First-principles data

Formula, Space group, System, lab value, Theory, Calculated Eg [eV]
scandium indium nitride ScIn2N3, "P3m1, #156", "biaxially strained by +2% in the (0001) plane, cell otherwise fixed", -, HSE, 1.47
Mg3BeSTe3, R3m, -, -, B3LYP, 3.14
wurtzite zinc monosulfide, "P6_3mc, #186", -, "band gap 3.91 eV (2H, 2 K, gap at Gamma)", HSE, 3.35
strontium lead selenide Sr3PbSe4, "Pmmm, #47", -, -, QSGW, 3.26
scandium indium nitride ScInN2, "P-4m2, #115", uniaxial strain ε = +1.5% along [001], -, HSE, 2.25
cassiterite (tin(IV) oxide), -, -, band gap 3.5 eV (approximate), vdW-DF-C09, 0.75
calcium magnesium carbide Ca3MgC8, "Immm, #71", -, -, DD-r2SCANH, 4.35
CrIn4 intermetallic, "Im-3m, #229", -, -, PBEsol+SOC, 0.00